crystal; space group; functional; remark; net moment [μB per atom]
BaCdO2; #152; DFT-r2SCAN; -; 0.00
ScIr3B; #221; DFT-PBEsol; -; 0.00
CdIn2GeN4; #121; DFT-r2SCAN; -; 0.00
Ti3VC4; #166; DFT-r2SCAN; -; 0.00
ZrSi2O6; C2/c; DFT-r2SCAN; -; 0.00
InAl3P4; P-43m; r2SCAN+rVV10; -; 0.00
rhombohedral Sb; R-3m; r2SCAN+rVV10; -; 0.00
TaNb2VTe8; R3m; r2SCAN+rVV10; the magnetic order is undecided; 0.29